First-principles data

Ga on As's site next to interstitial H in zinc-blende GaAs [F-43m] (charge 0, spin 1/2, about Cs symmetry, nucleus: As with 4 Ga at 2.44 to 2.47 Å, 3.95 Å from the atom with the most spin, mean of 2 alike) was studied in r2SCAN on HSE06 geometries (remark: the isotropic part lacks core polarization; in a test radical the isotropic part was over 25% off the all-electron value), where its ⁷⁵As isotropic hyperfine coupling constant a_iso equals 35.0 MHz and its ⁷⁵As anisotropic hyperfine constant b (A∥ = a + 2b) equals 14.5 MHz. the gas-phase reaction of IrCl3 with CH3CH(CH3)OH to form Ir(CH3CH(CH3)O)Cl2 by proton transfer and HCl elimination was studied in PBE0-D3(BJ)//ωB97X-D3(BJ) (remark: the same calculation in ωB97M-V missed its lab check on transition metals' reaction enthalpies; strong spin-orbit coupling is left out), where its heat of reaction ΔH at 298 K equals 18.9 kJ/mol. Within r2SCAN molecular dynamics, one impact of a neutral 25 eV Ar atom on a-SiO2 surface with 4.1 Si-CH3 moieties per nm² (incident along the normal, on a line that passes 0.98 Å from H 1.2 Å above the top and 1.54 Å from H 1.4 Å above the top, slab at 0 K) (remark: one trajectory, not a mean; a learned potential made the glass) is found to have a largest depth attained by Ar along the inward normal from the uppermost host atom (negative above it) of 3.87 Å, a projectile–C d_min over the whole run of 2.10 Å, a projectile–H d_min over the whole run of 1.81 Å, a projectile–O d_min over the whole run of 2.28 Å and a projectile–Si d_min over the whole run of 1.87 Å. Within r²SCAN, oxygen vacancy near the SiO2/GaN(1-100) interface (a-SiO2 side, 3.9 Å from interface 1, site with 2 Si nearest neighbors) (remark: one site in one model; one charge is only metastable; the same calculation in HSE06 missed its lab check) is found to have a trap energy ET − EV for the +1/0 transition, with respect to the GaN valence band of -0.09 eV. Within rev-vdW-DF2 on r2SCAN+rVV10 geometries, one Ar atom in amorphous ZrSiO4 (at one cell's bottleneck, in a ring of 2 Zr, 3 Si and 5 O atoms, centred 1.68 Å from the nearest atom of the undisturbed glass, closest contact Ar to O 2.59 Å) (remark: not checked against measurements; a learned potential made the glass; bonds of the glass change) is found to have an Ea for permeation (highest transition state on the easiest route through the glass vs. the free gas) of 2.70 eV and an ETS − E_min for diffusion (TS: highest point of the easiest path through the glass, min: lowest-energy site) of 2.30 eV. Within ωB97X-D3(BJ), the transition state of the gas-phase protolysis NiCp(NO) + N2H4 → Ni(NH2NH)(NO) + CpH (reaction path with 2S+1 = 1) (remark: spin-contaminated) is found to have a Ni···C separation in the bond undergoing cleavage of 2.19 Å, a Ni-C Mayer bond order (breaking bond) of 0.67, a H···N separation in the bond undergoing cleavage of 1.57 Å, a H-N Mayer bond order (breaking bond) of 0.24, a forming Ni–N bond length of 1.89 Å and a Mayer bond order of the developing nickel–nitrogen bond of 0.73. Within r2SCAN+rVV10 on rev-vdW-DF2 geometries, an ordered monolayer of the thiol C11H24S (R-SH → RS* + ½ H2, R = undecyl) on bare (111)-oriented nickel surface (Γ = 4.81 molecules nm⁻², 1/cell) (remark: not checked against measurements) is found to have a monolayer formation energy per molecule from the uncoated substrate and the vapor (negative values favorable) of -2.65 eV and a WF of the uncoated surface of 5.00 eV. Within ωB97X-D3(BJ), the transition state of the gas-phase protolysis BBr(OCH3)2 + CH3OH → B(OCH3)3 + HBr (singlet path) is found to have a forming H–Br bond length of 2.05 Å and a Mayer bond order of the developing hydrogen–bromine bond of 0.25. C on Sb's site at the Ga core of the 90° Shockley partial in GaSb [F-43m] (Burgers vector 1/6⟨112⟩, line along ⟨110⟩, glide plane (111), core structure: glide set, with the double-period reconstruction, one defect per 17.3 Å of line) was studied in r²SCAN, where its nearest-neighbor distance of C in bulk, q = -1 equals 2.07 Å and its Löwdin atomic charge on C in the bulk (q = -1) equals -0.71 e. oxygen interstitial in a-In2O3 (site hosting a peroxo group at defect charge 0, each O bound to two In (2.12, 2.20 Å for one and 2.17, 2.21 Å for the other), Fermi level at the bottom of the conduction band, with respect to 1/2 O2) was studied in DD-PBE0 (remark: a learned potential made the glass; not checked against measurements, and a related check on crystals missed; one site in one model; includes a lasting rearrangement of the glass), where its E_form, charge state -2 equals -0.94 eV. Within HSE06 on r2SCAN geometries, an O atom (bonded to 3 Ga; 3.98 Å from the defect) at interstitial H (charge -1; as a hydroxyl; nearest metals Ga at 2.5 Å, Ga at 2.5 Å, Ga at 2.6 Å, Ga at 2.6 Å and Ga at 3.0 Å) in a-In-Ga-O (cation ratio In:Ga = 1:5) (remark: such values missed their lab check; a learned potential made the glass; metals trap two of the electrons, and in HSE06 such forms are almost never as stable as charge +1) is found to have a C_Q (e²qQ/h) of ¹⁷O of 4.38 MHz. CHF3 adsorbed on fluorinated rutile SnO2(110), with 4.7 terminal F and 4.7 bridging F per nm² (coverage 0.78 per nm², intact) was studied in r2SCAN+rVV10, where its net Bader charge of the adsorbate equals 0.00 e and its vacuum level shift upon adsorption equals -0.05 eV.